Simulation summary

CdHg₂ZnTe₄ (P-4m2, No. 115)
functional: MS-B86bl
average volume per atom: 34 Å³ per atom

ZrAuGa (F-43m, No. 216)
functional: SevenNet-l3i5 (machine-learned potential)
enthalpy of formation: -0.5 eV atom⁻¹

LiAgAl2Se4 (I-42m)
functional: DFT-PBEsol
static relative permittivity: 8

CsCdGaCl₆ (P312, No. 149)
functional: MS-B86bl
conduction-band effective mass: 0.94 m0

Al₄Te₃S (Cm, No. 8)
functional: r2SCAN+D3(BJ)-ATM
remark: doubtful
conduction-band effective mass: 0.38 m0

ScAlN₂ (R3m, No. 160), under biaxial strain of +1% in the (0001) plane
functional: DFT-r2SCAN
lowest q = 0 optical phonon frequency ν_opt (minus sign if imaginary): 178.3 cm^-1
average κL at 300 K: 70.53 W/m·K
κ_lat ⊥ c at 300 K: 81.11 W/m·K
κL,c(300 K): 49.37 W/m·K
directionally averaged lattice thermal conductivity at 300 K without isotope scattering: 70.58 W/m·K

TiTa₄ (R-3m, No. 166), ε_biax = -3.6% in the (0001) plane, all other strains zero
functional: PBEsol+DMFT
largest screened d-shell local moment in the paramagnetic phase: 0.238 Bohr magnetons
largest equal-time local magnetic moment of any d shell: 1.616 Bohr magnetons
quasi-particle mass in units of the bare band mass: 1.064

TaCo₂B₂ (I4/mmm, No. 139)
functional: DFT-r2SCAN
lowest q = 0 optical phonon frequency ν_opt (minus sign if imaginary): 156.7 cm^-1